Calculated properties

the surface reaction CH₂C(O)CCHCHC_ads → CHC(O)CCHCHC_ads + H_ads on single-crystal Rh(211) was studied in optB88-vdW//rev-vdW-DF2 (remark: the same calculation in rev-vdW-DF2 missed its lab check), where its intrinsic activation energy of the surface step, from the adsorbed reactant equals 0.95 eV.
Within rev-vdW-DF2, Mo(C₆H₆)(CO)* → Mo(CO)* + C₆H₆* on Mo(110) precovered with 8.0 O atoms/nm² (simulation cell of 1.12 nm² in the surface plane) (remark: this method missed its lab check on clean surfaces' barriers; the layer rearranges into a higher form than its reference, and a lower one may exist; the barrier may be too high, as the path starts above the reactants' lowest state; only an estimate, as no saddle converged) is found to have an intrinsic activation energy of the surface step, from the adsorbed reactant of 2.10 eV and an activation barrier for the back reaction starting from separately adsorbed products of 1.55 eV.
Within optB88-vdW//rev-vdW-DF2, the reaction Ru(cymene)(chd)* → Ru(cyclo[C(C(CH3)2)CHCHC(CH3)CHCH])(chd)* + H* on Ru(0001) precovered with 3.8 NH per nm² (1.59 nm² cell, chd: 1,3-cyclohexadiene, cymene: p-cymene) (remark: the same calculation in rev-vdW-DF2 missed its lab check on clean surfaces' barriers; the barrier may be too high, as the path starts above the reactants' lowest state) is found to have an intrinsic activation energy of the surface step, from the adsorbed reactant of 0.90 eV.
Within rev-vdW-DF2, CH₃CH(CH₃)CH₃* dissociation to CH₃CH(CH₂)CH₃* + H* on the RhAl(110) surface exposing both Al and Rh (remark: this method missed its lab check) is found to have an intrinsic activation energy of the surface step, from the adsorbed reactant of 0.92 eV and a saddle-point energy with respect to the gaseous reactant of 0.43 eV.
Within optB88-vdW//rev-vdW-DF2, the surface reaction AlHF₂_ads → AlHF_ads + F_ads on single-crystal Ir(111) (remark: the same calculation in rev-vdW-DF2 missed its lab check; a bond is so stretched that an adsorbate may be little more than its pieces; the barrier may be too low, as DFT didn't follow the whole path; the barrier may be far too high, as the path may not begin at the reactant's lowest pose) is found to have an intrinsic activation energy of the surface step, from the adsorbed reactant of 2.48 eV.
Within RPBE//rev-vdW-DF2, the reaction Ti(CH3)2* → Ti(CH2)(CH3)* + H* on Al-terminated Al3Ti(110) (remark: the barrier may be too low, as DFT didn't follow the whole path) is found to have an intrinsic activation energy of the surface step, from the adsorbed reactant of 0.82 eV.
*CH₃CH(CH₃)C(CH₃)CH₃ → *CH₃C(CH₃)C(CH₃)CH₃ + *H on RuAl(100) (Al-terminated) was studied in r²SCAN+rVV10//rev-vdW-DF2 (remark: the same calculation in rev-vdW-DF2 missed its lab check), where its intrinsic activation energy of the surface step, from the adsorbed reactant equals 1.10 eV.
Within rev-vdW-DF2, CHOH(ads) → CH(ads) + OH(ads) on Mo₃Si(110) with Si termination (remark: this method missed its lab check) is found to have an intrinsic activation energy of the surface step, from the adsorbed reactant of 0.41 eV.
Within optB88-vdW//rev-vdW-DF2, H transfer from adsorbed CH₃OH to the Ni/Si-terminated NiSi(010) surface (unit cell with b < a < c) to give CH₃O* and H* (remark: the same calculation in rev-vdW-DF2 missed its lab check) is found to have an intrinsic activation energy of the surface step, from the adsorbed reactant of 0.15 eV and a saddle-point energy with respect to the gaseous reactant of -0.71 eV.
the surface reaction SiN(CH₃)₂_ads → N(CH₃)₂_ads + Si_ads on single-crystal W(110) was studied in RPBE//rev-vdW-DF2, where its intrinsic activation energy of the surface step, from the adsorbed reactant equals 0.92 eV.
MoO(NH₂)Cl₂* → MoOCl₂* + NH₂* on the Mo/N-terminated β-Mo₂N(001) surface was studied in RPBE//rev-vdW-DF2, where its intrinsic activation energy of the surface step, from the adsorbed reactant equals 1.31 eV.
CH₃N(CH₃)CH₂C(CH₃)O* dissociation to CH₃CCH₂N(CH₃)CH₃* + O* on the NiAl(110) surface exposing both Al and Ni was studied in RPBE//rev-vdW-DF2 (remark: the reactant is unbound in this method, so this means little), where its intrinsic activation energy of the surface step, from the adsorbed reactant equals 0.55 eV.
Within RPBE//rev-vdW-DF2, the decomposition of *CNH to *NH and *C over γ-TiAl(110) with Al termination is found to have an intrinsic activation energy of the surface step, from the adsorbed reactant of 0.75 eV.
Within optB88-vdW//rev-vdW-DF2, the elementary step SiCl₃CH₃* + * → SiCl₂CH₃* + Cl* on tetragonal MoSi₂(112) with Si termination (remark: the same calculation in rev-vdW-DF2 missed its lab check) is found to have an intrinsic activation energy of the surface step, from the adsorbed reactant of 0.76 eV and a saddle-point energy with respect to the gaseous reactant of 0.22 eV.
Within optB88-vdW//rev-vdW-DF2, the reaction TaH2(Cp)* → TaH(Cp)* + H* on N-terminated ε-TaN(10-11) (remark: the same calculation in rev-vdW-DF2 missed its lab check; the barrier may be too low, as DFT didn't follow the whole path) is found to have an intrinsic activation energy of the surface step, from the adsorbed reactant of 0.69 eV.
Within optB88-vdW//rev-vdW-DF2, the reaction RuCl* → Ru* + Cl* on Ru/Si-terminated CsCl-type RuSi(110) (remark: the same calculation in rev-vdW-DF2 missed its lab check) is found to have an intrinsic activation energy of the surface step, from the adsorbed reactant of 0.86 eV.